Compound & Case & Theory & Remark & Result \\
\hline
TiN(111) with a full layer of O in the places of the next N, and H on one O in three, carrying the product of O-H* + MoOCl$_{4}$ → O-MoOCl$_{3}$* + HCl & reaction MoOCl3* + H2 → MoHOCl2* + HCl, surface cell area 0.93 nm² & optB88-vdW//r²SCAN+rVV10 & not checked against measurements; the precursor's own reaction is doubtful; the reference surface relaxed to a lower form & TS energy relative to separated reactants 1.00 eV; E(adsorbed products) − E(separated reactants) 0.47 eV; energy of the separated products relative to the separated reactants 0.95 eV; desorption energy of the gaseous by-product 0.48 eV \\
a-HfO$_{2}$ with a surface OH coverage of 6.7 per nm² & reaction [C6H5O3P]H* + Hf(NMe2)4 → [C6H5O3P]Hf(NMe2)3* + HNMe2 (Hf(NMe2)4 = tetrakis(dimethylamido)hafnium) at a full inhibitor layer of phenylphosphonic acid (bound by PhPO3H2 + OH* → PC6H5O3* + H* + H2O; 3.3 per nm²), surface cell area 1.19 nm² & ωB97M-V//r²SCAN+rVV10 & not checked against measurements; one patch of a glass that a learned potential made; the top may be a constrained point on the way into the layer & TS energy relative to separated reactants -0.15 eV \\
a-SiO$_{2}$ with a surface OH coverage of 4.1 per nm² & reaction [C4H12NSi]* + CoCp(CO)2 → [C4H12NSi]Co(C5H5)(CO)* + CO (CoCp(CO)2 = dicarbonyl(cyclopentadienyl)cobalt) at a full inhibitor layer of bis(dimethylamino)dimethylsilane (bound by SiMe2(NMe2)2 + H* → SiC4H12N* + C2H7N; 2.1 per nm²), less one molecule per cell,, surface cell area 1.45 nm² & r²SCAN+rVV10 & not checked against measurements; one patch of a glass that a learned potential made; the reference layer relaxed to a lower form; the slab has a lower form & TS energy relative to separated reactants 1.25 eV; transition-state energy relative to the adsorbed state 1.92 eV; E(adsorbed products) − E(separated reactants) 1.14 eV; energy of the separated products relative to the separated reactants 1.31 eV \\
W(110) (clean surface) & reaction Hf(MeCp)2Me(OMe) → Hf(MeCp)2(OMe)* + Me* (Hf(MeCp)2Me(OMe) = methoxo(methyl)bis(methylcyclopentadienyl)hafnium) at a full inhibitor layer of aniline (bound by aniline → C6H6N* + ½ H2; 2.7 per nm²), surface cell area 1.48 nm² & rev-vdW-DF2//r²SCAN+rVV10 & not checked against measurements; from a constrained structure, not a true saddle; its electronic state is in doubt & TS energy relative to separated reactants 2.37 eV; transition-state energy relative to the adsorbed state 3.23 eV; TS energy on the inhibited surface relative to that on the uninhibited surface, each at its best site 4.91 eV \\
H-covered Ru(0001) (1 ML, fcc sites) & reaction MoOCl4 → MoCl4* + O*, surface cell area 1.01 nm² & r²SCAN+rVV10 & this method missed its lab check on barriers & TS energy relative to separated reactants 0.71 eV \\
Cu(111) (clean surface) & reaction HfCp(OMe)3 → Hf(C5H5)(OMe)2* + OMe* (HfCp(OMe)3 = (cyclopentadienyl)trimethoxohafnium) at a full inhibitor layer of aniline (bound by aniline → C6H6N* + ½ H2; 5.4 per nm²), surface cell area 1.48 nm² & rev-vdW-DF2//r²SCAN+rVV10 & not checked against measurements; a structure isn't fully relaxed; a surface atom is drawn up, over an unknown barrier; from a constrained structure, not a true saddle & TS energy relative to separated reactants 2.67 eV; transition-state energy relative to the adsorbed state 3.13 eV; TS energy on the inhibited surface relative to that on the uninhibited surface, each at its best site 2.84 eV \\